a-SiO2 (4.1 OH/nm²), reaction CCTBA → Co2(CO)5(C6H10)* + CO (CCTBA = dicobalt hexacarbonyl tert-butylacetylene), A = 1.45 nm² per cell | rev-vdW-DF2//r2SCAN+rVV10 (remark: r2SCAN+rVV10 missed its lab check on barriers; a lower path may exist; one patch of a glass that a learned potential made; the saddle may be that of another motion; the slab has a lower form) | activation barrier (from the adsorbed state) 1.72 eV | transition-state energy (relative to the separated reactants) 0.82 eV
stepped silicon (001)-(2×1) surface, rebonded SB edge structure, all other surface sites capped by H, reaction PH3(g) → PH2* + H* (dissociative adsorption) at two neighbouring rebonded atoms at a step's foot (bare Si and bare Si), A = 4.73 nm² per surface cell | HSE06-D3(BJ)//r2SCAN+rVV10 (remark: r2SCAN+rVV10 missed its lab check on barriers) | activation barrier (from the adsorbed state) 0.06 eV | transition-state energy (relative to the separated reactants) -1.07 eV | reverse barrier 1.62 eV